rhombohedral Pd2AgCuIn (R3m) | r2SCAN+rVV10+SOC | DOS near E_F (about ±0.4 eV): 0.460 states/eV per atom